First-principles data

Calculations on Al2Cu(010) surface (Cmcm, No. 63) (5.8-Å-thick slab) with DFT (PBEsol) yield a mean NN distance of 2.608 Å, a film thickness (nucleus to nucleus) of 4.303 Å and a shortest interatomic distance d_min of 2.540 Å.
Calculations on TaNbN2 (Imm2, No. 44) with DFT (PBE) yield a cell parameter a of 2.913 Å, a unit-cell parameter b of 2.914 Å and a cell length c of 10.31 Å.
With vdW-DF-cx, we obtain for PdNb2S6 (C2/m, No. 12) a N(E) within ~0.2 eV of E_F of 0.158 states/eV per atom.
With PBE+D3(BJ), we obtain for an atomically thin sheet of HfSTe (P3m1, No. 156) (3-layer) a cleavage energy E_cl of 0.46 J m⁻².
Calculations on rocksalt LaAs(001) surface (Fm-3m, No. 225) (9.3-Å-thick slab) with PET-OMAD-S (machine-learned potential) yield a surface energy per unit area of 0.49 J m⁻².
Calculations on KNaSb2O6 (R3) with RPBE yield a volume per atom of 16.5 Å³/atom.
With DFT (PBEsol), we obtain for CoAg(11-20) surface (P-6m2, No. 187) (8.0-Å-thick slab) a work function of 4.30 eV.
Calculations on dhcp Al(0001) surface (6.9-Å-thick slab) with DFT (PBE) (remark: doubtful) yield a N(E) within ~0.2 eV of E_F of 0.291 states/eV per atom.
Calculations on neutral V(In) in AlInO3 (R32, No. 155) (40-site supercell) with vdW-DF-C09 yield a total spin moment m_s of the cell of 3 μB and a largest single-site spin moment (m_max) of 0.439 μB.
Calculations on Si3GeSn2 (P3m1, No. 156) with vdW-DF-cx (remark: doubtful) yield a N(E) within ~0.4 eV of E_F of 0.215 states/eV per atom.
Calculations on As(Te) in rocksalt PbTe (Fm-3m, No. 225) (1/16 substitution) with DFT (PBE) yield a cell parameter a of 6.534 Å, an average nearest-neighbor distance at the 6-coordinate dopant site of 3.090 Å and a relative change in mean atomic volume of -1.564 %.
With vdW-DF-cx, we obtain for MgCdZn2S4(11-20) surface (R3m, No. 160) (7.8-Å-thick slab) an E_vac − E_CBM of 3.38 eV.